Computed values

MgMo2O4 (Cm, monoclinic) by r2SCAN+U -> distance to the next valence band of its spin 0.19 eV
Ba6PdAgAu2 (R3) by r²SCAN -> volume 44 Å³/atom
Mn5TiO12 (C2/m, monoclinic) by r2SCAN+U+rVV10 -> hole mass within layers 3.6 m_e, hole density of states mass 10 m_e, effective density of valence states at 300 K 8.3e+20 per cm³, distance to the next valence band of its spin 0.03 eV, distance to the valence top of the other spin 0.13 eV
Cs4Ga2Se5 (P-1) by r2SCAN+rVV10 -> nearest neighbours (Ga–Se) 2.36 Å, nearest neighbours (Cs–Se) 3.36 Å
In3Ga2 (C2/c) by r²SCAN -> interband ε2 (3 eV) 8.7, interband ε2 (5 eV) 1.9
K4ZrO4 (P-1, triclinic) by r²SCAN -> hole mass (at 8° from the normal to the ac plane) 10 m_e, hole mass (at 11° from a) 12 m_e, hole mass (at 14° from the normal to the ab plane) 32 m_e
Sc2NiGe2 (C2/m) by r²SCAN -> electrons per atom (filled shells, Ge 4p) 3.2, band centre from the Fermi level (filled shells, Ge 4p) -3.21 eV
hexagonal CoSe by r²SCAN -> log moment slope with log volume 1.55, hydrostatic bulk modulus 97.9 GPa